| Crystal | Symmetry | Case | Functional | Remark | Result |
|---|---|---|---|---|---|
| chlorine substituting for oxygen in amorphous indium gallium zinc oxide (In:Ga:Zn = 2:2:1) | - | charge +1, as a chloride ion, with Cl bonded to Ga at 2.51 Å, In at 2.54 Å, Zn at 2.68 Å, In at 2.88 Å | r²SCAN | a learned potential made the glass | maximum harmonic wavenumber ν̃_max of the defect atoms, host held fixed 248 1/cm; Bader charge on that Cl atom -0.64 e |
| wurtzite GaN | P6₃mc | scandium–fluorine defect pair (Sc_Ga–Fᵢ), charge 0, spin 1/2, about Cs symmetry, nucleus: Ga with 4 N at 1.94 to 1.95 Å, 4.15 Å from the atom with the most spin, mean of 2 alike | HSE06 | this charge is never the stable one; the isotropic part lacks core polarization | ⁶⁹Ga principal hyperfine coupling constant (smallest in magnitude) 0.26 MHz; ⁶⁹Ga A-tensor eigenvalue of intermediate magnitude -4.37 MHz; principal value of A(⁶⁹Ga) with the greatest magnitude -4.80 MHz |
| Rh-Al compound RhAl | Pm3̄m | helium interstitial (Heᵢ), lowest-energy site, He coordinated by 1 Al and 1 Rh | r²SCAN | - | d_min(He-Al) 1.52 Å; d_min(He-Rh) 1.89 Å; separation of the helium atom from the closest ideal He-neighboring aluminum lattice site 1.03 Å |
| wurtzite AlN | P63mc | Y on Al's site next to Zn on Al's site, charge +1, spin 1, about C1 symmetry, nucleus: N with 3 Al at 1.86 to 1.90 Å and 1 Zn at 1.93 Å, 2.95 Å from the atom with the most spin | HSE06 | - | p-orbital spin population in the atom's PAW sphere 0.140 electrons |
| CuAu-I ordered InGaAs2 | P-4m2 | Hf on Ga's site, an ordered alloy, in its lowest form at each charge | HSE06 | not checked against measurements | P_min (q = +1, EF at VBM), lowest principal value of the elastic dipole tensor Pij (P > 0 for expansion) 2.5 eV; elastic dipole P_mid (intermediate eigenvalue, positive for outward expansion of the crystal), charge +1, EF = VBM 6.5 eV; maximum principal elastic dipole, charge +1, EF − E_VBM = 0 (positive for expansion) 6.5 eV |
| O dangling bond (backed by one Si) with added CH3 near the interface of SiO2 on the polar faces of 4H-SiC | - | 3.3 Å into a-SiO₂ from interface 1, SiO₂/4H-SiC(0001) (Si face) | HSE06 | one site in one model; the site was built around H, so may be tight; a lower structure may be missing; not checked against measurements | passivation reaction energy (negative if exothermic) exchanging atoms with graphite and H2 molecules (Fermi level at mid-gap of 4H-SiC) -1.61 eV; passivation ΔE (exothermic negative) for reaction with CH₄ giving off 1/2 H₂, Fermi level at gap center of 4H-SiC -0.23 eV |
| the reaction CH3CH2I* → C2H5* + I* on Mo(110) precovered with 10.7 F per nm² | - | 1.12 nm² cell | RPBE//rev-vdW-DF2 | the layer has a lower arrangement that the search missed; the layer rearranges into a higher form than its reference, and a lower one may exist; further bonds break past the saddle | activation energy from the adsorbed reactant 0.37 eV; ETS(covered) − ETS(clean), both relative to the gas phase 0.55 eV |
| the transition state of the gas-phase ligand exchange TaH2Cl3 + SiH4 → TaH3Cl2 + SiH3Cl | - | singlet path | ωB97X-D3(BJ) | - | length of the breaking Ta–Cl bond 2.51 Å; breaking-bond Ta-Cl MBO 0.56; length of the breaking Si–H bond 1.76 Å; breaking-bond Si-H MBO 0.35; length of the developing tantalum–hydrogen bond 1.81 Å; BO_Mayer(Ta–H) of the forming bond 0.54 |